Computed values

| formula | space group | case | theory | result |
|---|---|---|---|---|
| CaBO2(OH) | P21 | - | r2SCAN | density 2.58 g/cm³; energy above competing phases 8 meV/atom; cohesive energy 5.76 eV/atom |
| LaWN3 | R3c | temperature: 300, grain: 50 | r2SCAN | share of the heat-carrying phonons' scattering that is by four-phonon collisions at 300 K by the Boltzmann equation in r2SCAN 6 %; free path beyond which half of the heat is carried at 300 K by the Boltzmann equation in r2SCAN 15.6 nm; share of the lattice thermal conductivity in r2SCAN at 300 K that is left in grains of 50 nm 68 % |
| YRh3Zn2 | P6/mmm | - | r2SCAN | highest vibration at Γ, without the longitudinal shift 299 cm⁻¹; lowest optical vibration -40 cm⁻¹ |
| AlCl₄Hg | P1̄, no. 2 | - | r2SCAN+rVV10 | net magnetic moment 0.00 μB/atom |